DFT results

1. Pt₂S₂SeTe (Cm, no. 8), neutral Se-on-Te antisite (site 2 of 2), 36 atoms per supercell, pure elements as reference: r2SCAN+rVV10 energy of formation -0.15 eV